Computed values

| crystal | symmetry | functional | cell volume per atom [A^3/atom] |
|---|---|---|---|
| triclinic B1 Be1 H2 O5 Sb1 | P1 | r2SCAN+rVV10 | 8.8 |